Computed values

entrance-channel complex of the gas-phase Nb(CH3)3Cl2 + Zn(C2H5)2 → Nb(C2H5)(CH3)3Cl + Zn(C2H5)Cl exchange reaction, singlet spin state / PW6B95-D3(BJ)//ωB97X-D3(BJ) (remark: not checked against measurements) / enthalpy at 298 K relative to the separated reactants: -24.7 kJ/mol
amorphous InGaZnO_x (In/Ga/Zn molar ratio 2/3/1), O atom (bonded to 2 Ga and 1 Zn; 3.76 Å from the defect) at an O vacancy holding one H (charge +1; as H on metal; the missing O was bonded to 2 Ga and 1 Zn; nearest metals Ga at 1.7 Å, Zn at 2.2 Å, Ga at 2.2 Å, Zn at 2.8 Å and Ga at 3.2 Å) / HSE06 on r2SCAN geometries (remark: such values missed their lab check; a learned potential made the glass; includes a lasting rearrangement of the glass) / quadrupole coupling C_Q of ¹⁷O: 4.16 MHz
zirconium monocarbide (No. 225), Sb impurity, rich limits from the elemental reference phases or the onset of spontaneous vacancy formation, neglecting secondary compound phases / PBEsol on r2SCAN geometries (remark: the same calculation in r2SCAN missed its lab check) / equilibrium activation energy of diffusion by C vacancies, from its most stable site (Zr-rich): 3.17 eV / equilibrium activation energy of diffusion by C vacancies, from its most stable site (C-rich): 4.52 eV
homogeneous gas reaction in which RhCl3 and SiH(CH3)3 swap ligands to yield RhHCl2 and SiCl(CH3)3 / ωB97M-V//ωB97X-D3(BJ) (remark: not checked against measurements; a ground state's spin is unsure) / activation enthalpy at 298 K (from separated reactants, singlet path): -130.4 kJ/mol